Compound  Space group  Method  Calculated Eg [eV]
InGaAl₅P₇  R3m  hybrid DFT (HSE06)  1.79
KClF₆  R3̄m  hybrid DFT (HSE06)  4.46